Relaxed structures from a DFT study of O on As's site at the As core of the 90° Shockley partial in AlAs (F-43m)

They can include metastable forms and reference structures, such as a clean host or a free molecule. Learned potentials proposed many of the starting structures, and made any amorphous part.

The defect in the dipole's cell (Al288As287O, charge +1), relaxed in r2SCAN:
576
Lattice="19.6482 -19.728 0.0167 22.0094 19.728 -0.0284 0 0 16.0645" pbc="T T T"
As 20.427 -16.857 0.018
Al 22.731 -16.026 0.017
As 15.67 -13.566 0.02
As 22.63 -13.563 0.01
Al 18.003 -12.736 0.014
As 10.995 -10.282 0.021
As 17.974 -10.275 0.01
Al 20.3 -9.453 0.005
As 20.341 -6.99 0.005
As 27.23 -6.997 0.002
Al 22.661 -6.163 0.001
Al 29.537 -6.207 0.024
Al 8.614 -6.13 0.017
As 36.273 -3.781 0.01
As 8.52 -3.674 0.018
As 22.798 -3.698 -0.003
As 29.606 -3.732 0.022
Al 3.817 -2.865 0.011
Al 18.214 -2.872 -0.002
Al 1.101 0.415 0.022
Al 7.932 0.401 0.04
Al 37.817 3.709 0.009
Al 16.691 3.759 -0.004
As 16.754 6.202 0.004
As 23.64 6.169 -0.011
Al 19.048 7.005 -0.004
Al 25.963 6.99 -0.006
Al 33 6.963 0.004
As 12.152 9.428 -0.012
As 26.003 9.449 -0.009
As 19.065 9.457 0.005
Al 14.452 10.224 0.027
Al 21.364 10.284 -0.007
Al 28.332 10.268 0.005
As 21.323 12.743 -0.006
As 28.304 12.733 -0.009
Al 16.715 13.492 0.001
Al 23.631 13.567 -0.012
As 23.513 16.025 -0.019
Al 18.89 16.822 -0.008
As 3.437 -0.419 0.075
As 35.498 2.812 0.091
As 14.425 12.677 0.076
Al 31.918 -2.994 0.236
Al 13.98 0.615 0.249
As 32.491 -0.582 0.775
Al 11.653 0.605 1.359
As 34.788 -0.611 1.797
As 12.262 -3.583 1.857
As 28.863 -0.472 1.94
Al 24.383 0.43 1.925
As 10.969 2.932 1.92
Al 27.175 3.661 1.922
As 16.979 -16.848 2.039
Al 19.295 -16.016 2.031
As 19.169 -13.56 2.02
As 26.063 -13.527 1.992
Al 14.487 -12.758 2.035
Al 21.485 -12.738 2.016
As 14.48 -10.28 2.019
As 21.45 -10.279 2.011
As 28.336 -10.277 1.997
Al 23.758 -9.452 2.011
Al 30.649 -9.523 2.009
Al 9.833 -9.411 2.029
Al 16.818 -9.447 2.021
As 30.639 -7.084 2.017
As 16.86 -6.979 2.021
As 23.789 -6.993 2.008
As 9.844 -6.919 2.02
Al 19.198 -6.16 2.014
Al 26.098 -6.189 2.007
Al 12.196 -6.067 1.951
As 5.033 -3.676 2.026
As 19.337 -3.697 2.016
As 26.199 -3.724 2.001
Al 35.149 -3.047 2.043
Al 21.676 -2.86 2.001
Al 28.502 -2.932 2.024
Al 14.707 -2.819 1.984
As 22.034 -0.408 1.98
Al 17.551 0.409 2.028
Al 39.329 0.429 1.992
As 4.223 2.868 2.005
As 17.776 2.871 2.003
As 24.773 2.874 1.951
Al 20.078 3.705 1.999
Al 6.489 3.752 1.965
Al 13.234 3.795 1.968
As 27.173 6.126 1.967
As 34.162 6.077 2.012
As 13.293 6.233 2.003
As 20.18 6.165 2.003
Al 29.533 6.872 1.976
Al 8.713 7.008 1.957
Al 15.6 6.991 2.011
Al 22.486 7.001 1.996
As 15.607 9.438 2.031
As 29.539 9.382 1.981
As 22.521 9.462 2.001
Al 17.902 10.256 2.013
Al 24.837 10.29 1.996
As 17.863 12.713 2.019
As 24.811 12.752 1.997
Al 20.155 13.545 2.005
Al 27.134 13.588 1.999
As 20.04 16.003 2.001
Al 22.328 16.847 1.99
As 21.993 19.302 1.997
Al 32.926 -6.297 2.126
Al 7.359 -2.794 2.059
As 15.276 -0.423 2.061
Al 4.645 0.422 2.058
Al 34.251 3.582 2.099
As 7.024 -0.346 2.181
As 31.839 2.744 2.157
As 32.882 -3.852 2.275
Al 31.092 0.39 2.524
As 11.797 -0.391 3.674
Al 11.206 -2.763 3.927
As 38.121 -0.427 3.941
Al 27.707 0.409 3.89
Al 35.752 0.417 3.928
As 20.44 -16.854 4.039
Al 22.744 -16.026 4.035
As 15.686 -13.563 4.035
As 22.627 -13.57 4.025
Al 18.014 -12.736 4.03
Al 24.927 -12.746 4.016
As 10.998 -10.275 4.034
As 17.984 -10.276 4.024
As 24.883 -10.293 4.016
Al 20.307 -9.455 4.021
Al 27.186 -9.5 4.009
Al 13.323 -9.396 4.017
As 27.184 -7.057 4.016
As 20.346 -6.994 4.017
As 13.342 -6.91 3.994
Al 29.497 -6.343 4.027
Al 22.661 -6.165 4.014
Al 15.704 -6.121 4.027
Al 8.687 -6.012 4.028
As 29.49 -3.92 4.015
As 15.809 -3.655 4.035
As 22.79 -3.704 4.008
As 8.716 -3.497 4.037
Al 3.796 -2.874 4.024
Al 18.192 -2.851 4.02
Al 25.105 -2.881 4.003
As 3.445 -0.423 4.022
As 25.408 -0.424 3.969
Al 1.127 0.421 4.01
Al 14.094 0.391 4.035
Al 20.929 0.424 4.018
As 28.24 2.832 4.001
As 14.326 2.865 3.961
As 21.239 2.877 3.992
As 7.561 3.011 4.001
Al 16.622 3.689 4
Al 23.576 3.708 3.963
Al 37.82 3.708 4.021
Al 9.864 3.781 3.951
As 9.855 6.229 3.96
As 16.719 6.15 4.016
As 23.663 6.172 3.988
Al 12.153 7.015 4.007
Al 19.02 6.975 4.007
Al 25.993 6.991 3.976
Al 33.006 6.967 4.017
As 19.05 9.432 4.015
As 12.146 9.455 4.017
As 26.031 9.463 3.99
Al 14.458 10.213 4.048
Al 21.35 10.269 4.008
Al 28.367 10.291 3.983
As 21.314 12.728 4.011
As 28.369 12.784 3.99
Al 16.718 13.496 4.04
Al 23.62 13.558 4.001
As 23.499 16.015 3.998
Al 18.883 16.846 4
As 36.283 -3.773 4.068
As 18.588 -0.408 4.075
As 35.486 2.858 4.078
Al 30.632 3.632 4.107
As 30.666 6.103 4.051
As 14.441 12.654 4.095
Al 31.7 -3.051 4.29
Al 8.046 0.611 4.274
As 31.185 -0.635 4.839
Al 10.369 0.601 5.383
As 28.867 -0.622 5.782
As 10.981 2.935 5.937
As 19.167 -13.566 6.041
As 26.059 -13.527 6.04
Al 14.523 -12.714 6.039
Al 21.482 -12.746 6.036
As 21.444 -10.286 6.032
As 28.336 -10.278 6.019
As 14.497 -10.248 6.022
Al 23.751 -9.462 6.023
Al 30.645 -9.505 6.045
Al 9.833 -9.395 6.035
Al 16.833 -9.436 6.03
As 16.873 -6.976 6.022
As 23.773 -7.007 6.025
As 9.845 -6.908 6.036
Al 19.208 -6.16 6.025
Al 26.082 -6.22 6.025
Al 12.195 -6.058 6.022
As 26.156 -3.766 6.022
As 5.011 -3.706 6.02
As 19.345 -3.702 6.019
As 12.254 -3.572 6.023
Al 28.461 -3.045 6.011
Al 21.681 -2.866 6.019
Al 7.325 -2.811 6.03
As 34.807 -0.482 5.96
As 22.046 -0.418 6.021
Al 24.36 0.438 5.994
Al 39.307 0.42 5.957
As 4.209 2.872 6.037
As 17.752 2.868 6.009
As 24.687 2.887 5.996
Al 13.269 3.726 5.98
Al 20.067 3.696 5.993
Al 27.031 3.71 5.973
Al 6.485 3.751 6.036
As 13.289 6.181 6.001
As 20.174 6.159 6.01
As 27.135 6.17 6.001
As 34.203 6.168 6.031
Al 8.714 7.002 5.981
Al 15.59 6.975 6.028
Al 22.484 6.991 5.994
Al 29.471 6.993 6.02
As 22.519 9.451 6.009
As 29.515 9.465 6.014
Al 17.904 10.237 6.028
Al 24.835 10.277 5.997
As 17.874 12.689 6.035
As 24.802 12.737 6.004
Al 20.157 13.55 6.019
Al 27.124 13.566 5.992
As 20.039 16.014 6.01
Al 22.33 16.854 6.006
As 22.006 19.313 5.985
As 16.963 -16.854 6.06
Al 19.285 -16.025 6.051
As 30.64 -7.063 6.056
Al 32.939 -6.297 6.121
Al 35.127 -2.949 6.058
Al 14.668 -2.792 6.061
As 6.75 -0.413 6.107
Al 4.476 0.411 6.07
Al 17.381 0.42 6.066
As 31.956 2.831 6.136
Al 34.286 3.71 6.09
As 15.603 9.426 6.054
As 32.907 -3.852 6.222
As 14.997 -0.346 6.183
Al 32.598 0.455 6.513
As 10.225 -0.407 7.683
Al 10.842 -2.785 7.938
As 25.564 -0.42 7.948
Al 27.939 0.419 7.907
Al 35.964 0.399 7.919
As 22.627 -13.564 8.047
Al 18.01 -12.733 8.05
Al 24.92 -12.704 8.035
As 17.979 -10.271 8.043
As 24.895 -10.253 8.034
Al 20.304 -9.451 8.04
Al 27.207 -9.459 8.027
Al 13.331 -9.422 8.033
As 13.37 -6.953 8.009
As 20.343 -6.988 8.039
As 27.229 -7.001 8.035
Al 22.662 -6.163 8.036
Al 8.616 -6.124 8.048
Al 15.722 -6.147 8.033
As 36.278 -3.797 8.044
As 15.855 -3.691 8.027
As 22.796 -3.697 8.031
Al 3.817 -2.868 8.043
Al 18.214 -2.869 8.03
Al 25.117 -2.87 8.024
As 18.584 -0.426 8.021
As 38.263 -0.435 7.993
Al 20.899 0.422 8.004
As 7.628 2.877 8.014
As 21.188 2.876 8.011
As 28.233 2.863 7.967
As 14.411 3.015 8.013
Al 30.618 3.647 8.05
Al 23.504 3.721 7.987
Al 37.796 3.71 8.048
Al 9.884 3.765 7.952
Al 16.696 3.758 8.025
As 30.648 6.128 8.032
As 9.853 6.211 7.984
As 16.756 6.202 8.035
As 23.628 6.177 8.011
Al 12.159 6.984 8.011
Al 19.052 7.004 8.026
Al 25.948 7.004 7.997
Al 32.988 6.99 8.024
As 12.152 9.427 8.026
As 19.067 9.457 8.038
As 25.996 9.461 8.014
Al 21.367 10.282 8.022
Al 28.317 10.3 8.01
As 21.324 12.742 8.027
As 28.3 12.757 8.015
Al 16.718 13.482 8.039
Al 23.632 13.566 8.018
As 23.512 16.024 8.015
Al 18.885 16.827 8.023
As 20.417 -16.857 8.069
Al 22.724 -16.027 8.059
As 15.68 -13.557 8.051
As 10.991 -10.258 8.051
Al 29.537 -6.216 8.057
As 8.522 -3.67 8.052
As 29.609 -3.744 8.055
As 3.434 -0.421 8.11
Al 1.097 0.414 8.06
Al 7.933 0.401 8.074
As 35.463 2.834 8.091
Al 14.452 10.224 8.066
As 14.424 12.676 8.121
Al 31.92 -3.004 8.29
Al 13.982 0.615 8.282
As 32.476 -0.586 8.819
Al 11.656 0.606 9.392
As 34.78 -0.613 9.813
As 12.263 -3.58 9.893
Al 26.976 3.704 9.941
As 26.065 -13.524 10.025
As 14.475 -10.278 10.049
As 21.448 -10.281 10.048
As 28.338 -10.271 10.031
Al 23.757 -9.452 10.046
Al 30.651 -9.515 10.046
As 23.791 -6.993 10.043
Al 19.195 -6.163 10.047
Al 26.1 -6.187 10.04
Al 12.198 -6.063 9.988
As 19.331 -3.699 10.049
As 26.202 -3.721 10.035
Al 21.668 -2.864 10.033
Al 14.707 -2.818 10.019
As 28.864 -0.474 9.969
As 22.017 -0.412 10.012
Al 24.36 0.42 9.951
Al 39.308 0.431 10.024
As 4.226 2.868 10.039
As 10.973 2.933 9.953
As 17.775 2.87 10.037
As 24.649 2.876 9.992
Al 20.075 3.706 10.036
Al 6.491 3.754 9.999
Al 13.24 3.795 10.001
As 34.148 6.097 10.027
As 13.297 6.232 10.036
As 20.18 6.165 10.036
As 27.119 6.167 10.005
Al 8.715 7.012 9.991
Al 15.604 6.989 10.044
Al 22.484 7.001 10.029
Al 29.441 7.033 9.991
As 22.523 9.462 10.034
As 29.506 9.491 10.026
Al 17.906 10.257 10.049
Al 24.837 10.292 10.029
As 24.811 12.754 10.03
Al 20.156 13.547 10.038
Al 27.133 13.592 10.034
As 20.034 16.007 10.034
Al 22.323 16.848 10.023
As 21.979 19.304 10.031
As 16.927 -16.848 10.098
Al 19.261 -16.02 10.079
As 19.161 -13.564 10.06
Al 14.485 -12.754 10.056
Al 21.48 -12.741 10.054
Al 9.837 -9.398 10.065
Al 16.815 -9.449 10.052
As 30.643 -7.073 10.055
As 16.857 -6.981 10.055
As 9.846 -6.91 10.057
As 5.033 -3.673 10.061
Al 35.151 -3.046 10.068
Al 28.507 -2.935 10.052
Al 7.361 -2.793 10.094
As 15.276 -0.423 10.096
Al 4.645 0.421 10.092
Al 17.55 0.408 10.062
As 31.754 2.79 10.14
Al 34.208 3.621 10.097
As 15.612 9.435 10.065
As 17.863 12.715 10.06
Al 32.928 -6.283 10.171
As 7.024 -0.346 10.214
As 32.883 -3.833 10.339
Al 31.064 0.43 10.557
Al 30.229 3.901 11.606
As 11.798 -0.39 11.708
Al 27.686 0.376 11.906
Al 24.932 -12.738 12.049
As 24.893 -10.282 12.049
Al 27.198 -9.478 12.041
As 27.207 -7.028 12.048
As 13.338 -6.924 12.03
Al 22.656 -6.169 12.047
As 22.784 -3.708 12.04
Al 25.099 -2.887 12.035
Al 11.207 -2.762 11.961
As 25.387 -0.426 11.998
As 38.097 -0.421 11.975
Al 1.123 0.42 12.039
Al 35.715 0.419 11.953
As 28.087 2.841 11.997
As 14.329 2.864 11.995
As 21.22 2.875 12.042
As 7.566 3.012 12.032
Al 16.626 3.687 12.037
Al 23.544 3.713 12.034
Al 9.868 3.783 11.982
As 9.858 6.231 11.992
As 23.65 6.175 12.034
Al 33.011 6.943 12.046
Al 12.155 7.017 12.039
Al 19.023 6.973 12.044
Al 25.97 7.007 12.03
As 12.149 9.457 12.05
As 26.022 9.474 12.036
Al 21.353 10.269 12.043
As 21.315 12.728 12.043
As 28.363 12.802 12.04
Al 23.621 13.557 12.037
As 23.498 16.015 12.03
Al 18.874 16.852 12.034
As 20.438 -16.854 12.069
Al 22.744 -16.023 12.065
As 15.649 -13.59 12.066
As 22.63 -13.566 12.058
Al 17.99 -12.754 12.066
As 10.99 -10.296 12.073
As 17.969 -10.292 12.057
Al 20.296 -9.464 12.055
Al 13.317 -9.414 12.054
As 20.339 -7.002 12.05
Al 29.522 -6.293 12.063
Al 15.698 -6.13 12.061
Al 8.688 -6.009 12.068
As 29.54 -3.849 12.055
As 15.805 -3.662 12.069
As 36.269 -3.749 12.113
As 8.717 -3.495 12.073
Al 3.795 -2.875 12.06
Al 18.187 -2.855 12.055
As 3.442 -0.423 12.054
As 18.584 -0.412 12.11
Al 14.095 0.39 12.07
Al 20.922 0.42 12.057
Al 37.714 3.68 12.079
As 16.722 6.148 12.051
As 30.612 6.219 12.053
As 19.053 9.431 12.051
Al 14.462 10.212 12.08
Al 28.351 10.318 12.053
As 14.446 12.653 12.128
Al 16.717 13.513 12.078
As 35.304 2.841 12.161
Al 8.047 0.612 12.306
Al 31.736 -2.924 12.354
As 31.215 -0.409 12.974
Al 10.37 0.601 13.415
As 28.866 -0.579 13.821
As 28.339 -10.271 14.05
Al 28.471 -3.013 14.043
As 34.758 -0.41 14.014
Al 24.36 0.436 14.038
Al 39.301 0.416 13.985
As 10.982 2.935 13.969
As 24.709 2.884 14.046
Al 13.269 3.726 14.012
Al 20.066 3.694 14.046
As 13.29 6.181 14.032
As 27.131 6.166 14.047
Al 8.716 7.007 14.011
Al 22.482 6.99 14.044
As 22.518 9.451 14.048
Al 24.833 10.277 14.046
As 24.801 12.737 14.043
Al 20.158 13.552 14.05
Al 27.122 13.568 14.042
As 20.037 16.015 14.039
Al 22.328 16.855 14.037
As 22.002 19.314 14.015
As 16.944 -16.859 14.077
Al 19.274 -16.028 14.072
As 19.16 -13.57 14.071
As 26.063 -13.524 14.071
Al 14.457 -12.808 14.075
Al 21.479 -12.747 14.066
As 14.459 -10.318 14.056
As 21.443 -10.287 14.063
Al 16.804 -9.473 14.062
Al 23.752 -9.459 14.054
Al 30.647 -9.497 14.074
Al 9.834 -9.411 14.079
As 30.642 -7.051 14.088
As 16.857 -7.004 14.054
As 23.779 -7.002 14.056
As 9.843 -6.92 14.071
Al 32.94 -6.287 14.143
Al 19.195 -6.174 14.057
Al 26.089 -6.209 14.056
Al 12.193 -6.066 14.056
As 26.167 -3.753 14.051
As 5.01 -3.706 14.058
As 19.339 -3.713 14.051
As 12.252 -3.579 14.055
Al 21.676 -2.872 14.052
Al 35.111 -2.901 14.106
Al 7.324 -2.811 14.063
Al 14.667 -2.796 14.095
As 6.75 -0.413 14.137
As 22.045 -0.421 14.056
Al 4.477 0.412 14.099
Al 17.381 0.417 14.103
As 4.215 2.874 14.062
As 17.751 2.866 14.05
Al 27.061 3.711 14.069
Al 6.49 3.754 14.065
As 34.103 6.004 14.075
As 20.173 6.157 14.05
Al 15.591 6.973 14.06
Al 29.465 6.964 14.108
As 15.606 9.424 14.085
As 29.518 9.442 14.065
Al 17.904 10.24 14.06
As 17.874 12.694 14.067
As 32.909 -3.835 14.248
As 14.996 -0.35 14.217
Al 34.049 3.502 14.298
Al 32.634 0.745 14.703
O 32.406 2.612 14.805
As 10.224 -0.409 15.714
Al 27.945 0.425 15.942
As 28.46 2.832 15.935
As 13.369 -6.967 16.04
Al 10.84 -2.788 15.969
As 25.57 -0.419 15.983
As 38.28 -0.443 16.028
Al 20.905 0.423 16.042
Al 35.987 0.383 15.97
As 7.628 2.877 16.045
As 14.407 3.015 16.046
Al 31.034 3.415 15.97
Al 23.544 3.71 16.05
Al 9.883 3.766 15.983
As 30.739 5.95 16.006
As 9.853 6.211 16.014
Al 12.159 6.984 16.041
Al 24.922 -12.702 16.065
As 24.897 -10.251 16.064
Al 27.209 -9.456 16.058
Al 13.329 -9.44 16.066
Al 15.719 -6.154 16.064
As 15.855 -3.697 16.058
Al 25.12 -2.868 16.055
As 18.589 -0.428 16.055
As 21.213 2.875 16.054
